Computed values

a-InGaO (In:Ga = 2:1), In atom (bonded to 5 O and 1 H; to 6 O without the defect; 2.08 Å from the defect) at an O vacancy holding two H (charge +2; as one H on metal and a hydroxyl; the missing O was bonded to 2 In and 1 Ga; nearest metals Ga at 1.9 Å, In at 2.2 Å, In at 2.2 Å, In at 3.4 Å and In at 3.7 Å)
functional: LAK on r2SCAN geometries
remark: such values missed their lab check, which had only other elements; a learned potential made the glass
¹¹⁵In NQCC (C_Q): -201 MHz